Calculated properties

TiZrAs, (100)-oriented slab, about 8 Å thick, with Ta for the outermost Ti / DFT-PBEsol / mean NN distance: 2.684 Å / z_max − z_min of the atomic positions: 5.980 Å / separation between a replacement atom and the closest atom in the rest of the thin film: 2.617 Å
Pd₆LaSi₄ (space group No. 187), Ga_Si (9-fold site), 1 in 12 / DFT-HSE06 / mean density of states in a window of roughly ±0.4 eV centred on EF: 0.335 states/eV per atom
Ga₂AgLa₂ (space group No. 127) / DFT-r2SCAN / ΔHf: -0.53 eV per atom
Al₂Fe₃B₂ (1 0 0) (space group No. 65), 5.8 Å film / DFT-HSE06 (remark: doubtful: the cells may differ in a second way, such as a distortion that only some of them made, so their differences needn't come from the stated change) / workfunction: 4.14 eV
TiVO4 (space group P21/m), (010) surface, 11.0 Å film / HISS / computed band gap Eg: 2.99 eV
two-layer pseudowollastonite (CaSiO₃), Sb_Ca (site 2 of 2), 1 in 6 / DFT (LDA) / total spin moment ms of the cell: 0.998 Bohr magnetons / highest spin moment of any atom: 0.327 Bohr magnetons
Nb₂Ta₅ (0 0 1) (space group No. 139), 11.5 Å film / r2SCAN+SOC (remark: doubtful: it includes the strain energy of another functional's geometry) / surface energy γ: 2.42 J/m2
Mo₂STe₃ (space group No. 12) / rVV10 / volume: 24.8 Å³/atom